Calculated properties

r²SCAN run on platinum silver silicide (Pt5AgSi) [P4/mmm] finished: energy of formation = -0.32 eV per atom
DD-RSH-CAM with spin-orbit coupling run on β-lithium gallate finished: calculated excess of the least direct gap over the band gap by DD-RSH-CAM = 0.00 eV
r2SCAN+rVV10 run on sodium tin iodide (NaSnI3) [Imm2] finished: volume = 38.2 Å³ per atom
r²SCAN run on indium gallium oxide (In2Ga4O9) [P6_3/mcm] finished: mean electron mass = 0.24 electron masses